Simulation summary

When La4 Rh1 Zn3 in No. 123 is calculated with DFT-r2SCAN, the unscreened plasma energy of the conduction electrons is 3.55 eV, the smallest principal Drude plasma energy ħω_p is 2.83 eV, the lowest plasmon energy ħω_pl is 11.58 eV, the plasmonic quality factor −ε_1/ε_2 at 633 nm is 0.12, the percentage of solar radiation absorbed by an opaque slab is 39 % and the light transmittance τ_v of a 10 nm layer is 22 %.